DFT results

Q: What does r2SCAN+SOC give for a magnesium-for-beryllium substitution (site 2 of 2) in tetragonal ordered BeSn0.5Si0.5As2 (space group I-4, #82) (1 in 10) (remark: doubtful: it includes the strain energy of another functional's geometry)?
A: The substitution energy is -0.37 eV.